Simulation summary

LAK on r²SCAN geometries run on MgZnO2:Al (Pmc2₁, No. 26) with Al substituting for 3.12% of the Mg (6.6×10²⁰ cm⁻³), neutral dopants arranged periodically in an ordered alloy, fixed undoped r2SCAN cell, without spin-orbit interaction (remark: the same calculation in HSE06 missed its lab check) finished: conductivity effective mass along a for the undoped host with rigid bands filled to the same electron concentration = 0.432 m₀, conductivity effective mass along b for the undoped host with rigid bands filled to the same electron concentration = 0.449 m₀, optical effective mass along the c axis (undoped host, rigid bands, same electron concentration) = 0.442 m₀
r²SCAN run on MgZnO2 (Pmc21) with Ga on 3.12% of the Zn sites (6.6×10²⁰ cm⁻³), ordered alloy, periodic array of neutral dopants, at the undoped r2SCAN lattice, no spin-orbit coupling (remark: the same calculation in HSE06 missed its lab check) finished: conductivity effective mass along a for the undoped host with rigid bands filled to the same electron concentration = 0.429 m₀, conductivity effective mass along b for the undoped host with rigid bands filled to the same electron concentration = 0.448 m₀, optical effective mass along the c axis (undoped host, rigid bands, same electron concentration) = 0.439 m₀